According to hybrid DFT (HSE06), an O vacancy with added N near the Al2O3/GaN(0001) interface (1.1 Å from the N-face GaN (000-1) interface (interface 2) into the amorphous Al2O3) (remark: one site in one model) has a M_tot (spin) for charge state 0 of 1 μB, a N–Al bond length, the shortest bond of the N atom, in charge state 0 of 1.848 Å, a Q(N) from IAO analysis, charge state 0 of -0.75 e and a Hirshfeld spin population of the most spin-polarized atom, N, charge state 0 of 0.72 μB.
At the r²SCAN+rVV10 level, one HF molecule on free-standing monolayer 1H-MoS2 with a vacancy of one Mo and three of its S neighbours (cut from the upper face) (remark: r2SCAN+rVV10 missed its lab check on the few such cases measured; the defect has reconstructed, with an atom moved to another site; one such state, which may not be the lowest) shows an energy of the dissociated, chemisorbed fragments relative to the free molecule of -0.57 eV.
According to HSE06 on r²SCAN geometries, an O atom (bonded to 4 Ga; 2.57 Å from the defect) at interstitial H (charge -1; as H on metal; nearest metals Ga at 1.7 Å, Ga at 1.8 Å, Zn at 2.7 Å, Zn at 3.0 Å and Ga at 3.1 Å) in amorphous GaZnO_x (Ga/Zn = 2/1) (remark: such values missed their lab check; a learned potential made the glass; usually not the lowest form at this charge) has a ¹⁷O quadrupole coupling C_Q (eQV_zz/h) of 3.14 MHz.
At the RPBE on rescaled r²SCAN geometries level, a free-standing (0001) slab, 2.9 nm thick, of Re in P6_3/mmc, hexagonal (13-layer slab at 300 K, current in the [11-20] direction) (remark: not checked against measurements; a lower magnetic state may have been missed) shows a ballistic electrical conductance per unit transverse length of 40.8 G₀/nm, a Sharvin conductance per unit cross section G_Sh/A of 1.08 ×10¹⁵ S/m², a ballistic conductance per area normalized to the bulk value of 0.981 and an electrical conductivity normalized to the bulk value for the same constant relaxation time of 0.954.
At the transition-state theory on r²SCAN+rVV10 level, the reaction Si2H6(g) → SiH3* + SiH3* (dissociative adsorption; SiH3 goes to the Ga atom and SiH3 to the As atom) at two bonded surface atoms (bare Ga and bare As) on bare GaAs(111)A-(2×2) (surface supercell of 1.66 nm²) (remark: this method missed its lab check on barriers) shows a log10 of the number of barrier crossings per second per free site from the gas at 1 Torr, 400 °C of -8.2, a log10 of the number of barrier crossings per second per free site from the gas at 1 Torr, 550 °C of -6.4, a log10 of the number of barrier crossings per second per free site from the gas at 1 Torr, 700 °C of -5.1, a log₁₀ of the first-order rate constant for reaction from the adsorbed state, in s⁻¹, at 400 °C of -0.4, a log₁₀ of the first-order rate constant for reaction from the adsorbed state, in s⁻¹, at 550 °C of 1.8 and a log₁₀ of the first-order rate constant for reaction from the adsorbed state, in s⁻¹, at 700 °C of 3.3.
According to hybrid DFT (HSE06), Sn replacing P in cubic GaP (charge +1, spin 1, about C3v symmetry, nucleus: P with 4 Ga at 2.32 to 2.37 Å, 3.99 Å from the atom with the most spin, mean of 3 alike) (remark: the ground state is unsure) has a ∫(ρ↑ − ρ↓) dV over the atom's Voronoi cell of 0.023 electrons, a p contribution to the site's PAW-sphere spin magnetisation of 0.013 electrons and an integrated d spin density inside the atomic PAW sphere of 0.001 electrons.
According to hybrid DFT (HSE06), carbon interstitial close to the amorphous Al2O3/amorphous InGaZn4O7 interface (5.7 Å into the amorphous InGaZn4O7 from interface 2, bonded to 3 O at charge +4, bonded to 1 In + 2 O at charge +2) (remark: one site in one model; a metastable level; the glass itself may hold the carrier; includes a wider rearrangement of the stack; not converged with the cell's size; its depth differs with its charge; this method missed its lab check; includes rebonding) has a mass-weighted displacement ΔQ between charge states +3 and +2 of 31.5 amu^½ Å.
At the LC-ωPBE-D3(BJ)/SMD//B3LYP-D4 level, the aqueous cleavage of the Ge-Si bond of Ge(OH)2-Si on an edge of a ten-atom cage cut from silicon and capped with H, as on a (100) face, with Si elsewhere (a cluster model of SiGe) by water (3 additional explicit water molecules, pure water, direct pathway without an adduct) (remark: this method missed its lab check; rough, as its top isn't a saddle; ωB97M-V's barriers for Ge and SiGe are far above those from measured etch rates) shows a Gibbs free energy barrier at 25 °C (largest rise from the reactants or any preceding minimum) of 149.2 kJ/mol and a base-10 logarithm of the per-bond Eyring rate (s⁻¹) in neat water at 25 °C of -13.3.
At the DFT (r2SCAN) level, As replacing O in bixbyite In2O3 in Ia-3, cubic (relaxed off-site As, interstitial–vacancy-like configuration, defect charge +3) shows a smallest eigenvalue of the on-site force-constant matrix of As of 13.9 eV/Å², an As self-force constant in the principal direction of intermediate stiffness of 19.4 eV/Å² and an on-site force constant of As along the stiffest direction of 22.6 eV/Å².
According to DFT (r2SCAN), interstitial Pt in cubic Sc2O3 in Ia-3 (remark: the guest may have taken a host atom's site) has a Bader charge of the Pt atom in charge state -2 of -0.97 e.
At the r²SCAN+rVV10 level, an unsupported (111) nanosheet comprising 6 cationic layers of orthorhombic Pca21-Hf0.5Zr0.5O2 (polar axis c, Hf and Zr in alternate planes, with 1 × (OH⁻ added on the positive face and H⁺ added on the negative face), doped with 1 Sr for Hf and 1 O vacancy per 45 Å² cell, dopants in the outermost cation layer at the polarization's negative face) (remark: not checked against measurements; includes a lasting rearrangement of the host) shows an avg. effective CN of Sr of 6.6, a mean Sr bond distance of 2.504 Å, an average Bader charge of Sr of 1.64 e, a separation of the closest Sr–V_O pair of 1.92 Å and an average change in bond vectors far from the dopants of 0.00 Å.
At the DFT (r2SCAN) level, Ni3Sn4 in C2/m, monoclinic (remark: not checked against measurements) shows an electron-phonon coupling strength λ of 0.265, a transport electron–phonon coupling strength λ_tr^xx, x along a of 0.274, a λ_tr along b (yy) of 0.273, a zz component of the transport electron-phonon coupling constant λ_tr of 0.278 and a logarithmic mean phonon energy, ω_log of 14.2 meV.
At the HSE06 ΔSCF level, an O atom (bonded to 2 Si at 1.61 to 1.65 Å with an angle of 145°; 4.0 Å from the defect's centre; 0.4 Å into the amorphous SiO2 from the interface) at interstitial O (charge 0; 2.0 Å into the Si from the interface) in a stack of SiO2 on Si(110) (remark: atoms' shifts narrowly missed their lab check; one small model of the interface) shows an O 1s BE shift vs. the same atom without the defect of 0.09 eV.
At the hybrid DFT (HSE06) level, a Hf atom (bonded to 6 O at 1.97 to 2.51 Å; 2.6 Å from the defect's centre; 0.7 Å into the amorphous Hf0.5Zr0.5O2 from the interface) at an O vacancy (charge +2; 2.7 Å into the amorphous Hf0.5Zr0.5O2 from the interface) in a stack of a-Hf0.5Zr0.5O2/a-SiO2 stack (remark: one small model of the interface; includes a wider rearrangement of the stack; atoms move off their sites) shows an IAO-derived net atomic charge q(Hf) in the ground state of 1.64 e.
According to B3LYP-D4/C-PCM, the first intermediate in the aqueous acid hydrolysis of the Si-N bond of Si(NH2)2(OH)-NHSiH3 (a cluster model of silicon nitride) with H3O⁺ (1 further explicit water, etchant at 1 mol/L, associative path; at this point: adduct) has a d(Si–N) for the bond to the leaving group of 1.728 Å.
At the HSE06 ΔSCF level, a Zr atom (bonded to 6 O at 2.01 to 2.34 Å; 2.2 Å from the defect's centre; 3.1 Å into the amorphous Hf0.5Zr0.5O2 from the SiO2/Hf0.5Zr0.5O2 interface nearest the channel's lower face) at an O vacancy (charge 0; 0.9 Å into the amorphous Hf0.5Zr0.5O2 from the SiO2/Hf0.5Zr0.5O2 interface nearest the channel's lower face) in a stack of Hf0.5Zr0.5O2-on-SiO2 dielectric stack on the (001) surface of silicon (remark: atoms' shifts narrowly missed their lab check; one small model of the interface; without the defect, a final state kept from drawing electrons into an empty level; a final state kept from drawing electrons into an empty level) shows a Zr 3d BE shift vs. the same atom without the defect of -0.36 eV.